Sc2Hf3BP3 (space group P63/mcm), (10-10) surface
functional: DFT-PBEsol
work function: 4.05 eV